Mo (Im-3m), cleavage through a sheet of Nb on Mo sites in the (100) plane, 2.52 Nb per nm² or 1 per 4 primitive cells of the plane, neutral cell, cut between atomic planes 1.58 Å apart by r²SCAN (remark: this method missed its lab check; may be of another magnetic state; r2SCAN probably overstates the clean faces' magnetism) -> change in relaxed cleavage energy per niobium atom (energy of segregation from the crystal to the cleaved surface, negative means embrittlement) -0.10 eV, relaxed (W<sub>sep</sub> − W<sub>sep</sub>,pure)/W<sub>sep</sub>,pure -0.6 %